Computed values

Formula & Space group & Case & Method & Result \\
\hline
hexagonal Sc$_{2}$H$_{3}$P$_{3}$O$_{9}$ & P6$_{3}$/m & +1.5% equibiaxial strain in (0001) & DFT (LDA) & calculated E$_{g}$^dir 4.544 eV \\
AlBNP & P-6m2 & -2% uniaxial strain along [11-20] & PBE+D3(BJ) & total energy per atom referenced to zero strain 6.988 meV/atom; stress along the uniaxial loading direction (positive for tension) -7.963 GPa \\